Computed values

According to DFT-r2SCAN, cleavage fracture on a (111) plane decorated with Zr_Co substitutional defects in cobalt disilicide [Fm3̄m, No. 225] (fluorite-type lattice, 2.05 Zr atoms per nm² or 1 per 4 surface-cell primitives, neutral cell, interplanar cut at 1.53 Å spacing, both new surfaces terminated by Si, initial state with Zr inside the crystal) has a Bader charge of Zr of 1.27 e, a shortest Zr-Si distance of 2.575 Å and an expansion normal to the sheet of 0.20 Å.

At the DFT-r2SCAN level, amorphous MoN with one added Zr atom (atom relaxed after insertion at the largest voids, unweighted mean over sites) (remark: a learned potential made the glass) shows a Bader charge of Zr (at rest) of 2.11 e, a Bader volume of Zr (at rest) of 11.2 Å³, a magnetic moment of Zr (at rest) of 0 μB and a distance from Zr to its nearest atom (at rest) of 2.12 Å.

At the DFT-r2SCAN level, Zr diffusion via vacancies in OsAl [Pm3̄m, No. 221] (replacing aluminum, with an aluminum-site vacancy as its partner) shows a Bader charge of Zr (at the transition state) of 1.66 e, a magnetic moment of Zr (at the transition state) of 0 μB, a relaxation volume (at the transition state) of 10.1 Å³, a shortest Zr-Os distance (at the transition state) of 2.67 Å and a shortest Zr-Al distance (at the transition state) of 2.99 Å.

At the DFT-r2SCAN level, the Zr-Ge pair (Zr_Y–Ge_Y) in cubic yttrium oxide [Ia3̄, No. 206] (charge -2, on the Y site with 6 O at 2.25 to 2.33 Å and the Y site with 6 O at 2.28 Å, atom: Zr with 6 O at 1.97 to 2.26 Å, part of the defect) shows a Bader charge of Zr (ground state) of 2.61 e.

According to r2SCAN on r2SCAN+rVV10 geometries, a surface Zr atom (bonded to 7 O, and to F of the adsorbate; 1.6 Å below the adsorbate-free surface's top heavy atom) beside intact adsorbed WF6 on hydroxylated monoclinic ZrO₂ (1̄11) facet with 4.5 μ-OH groups per nm² (adsorbed at a surface density of 0.75 × 10¹⁴ per cm²) (remark: a bond of the surface opens) has a Bader charge of Zr (ground state) of 2.67 e and a Bader charge of Zr (with the core hole, counting its charge) of 2.73 e.

At the DFT-r2SCAN level, Zr on W's site in WC [P-6m2] shows a Bader charge of Zr of 1.82 e, a magnetic moment of Zr of 0 μB, a relaxation volume of 4.9 Å³, a shortest Zr-C distance of 2.28 Å and a shortest Zr-W distance of 2.85 Å.

At the r2SCAN+rVV10 level, single Zr atom on suspended single-layer 1T-TiS₂ with one V_S in the top face (relaxed adsorption geometry, approach from above) (remark: the atom pulls one of the sheet's from its place) shows a Bader charge of Zr of 1.68 e, a Hirshfeld moment of Zr of 0.04 μB, a net spin moment of 4 μB, a shortest Zr-S distance of 2.36 Å and a shortest Zr-Ti distance of 2.90 Å.

According to DFT-r2SCAN, the Zr-Sr pair (Zr_Hf–Sr_Hf) in monoclinic hafnium oxide [P2₁/c, No. 14] (charge -2, atom: Zr with 7 O at 1.94 to 2.29 Å, part of the defect) has a Bader charge of Zr (ground state) of 2.63 e.